Ca2PtAu in Amm2 by r²SCAN → average QTAIM charge of Ca 1.40 e, average QTAIM charge of Pt -1.54 e, average QTAIM charge of Au -1.25 e
BaIrF6 in R-3 by r²SCAN → electron band mass 29.00 m₀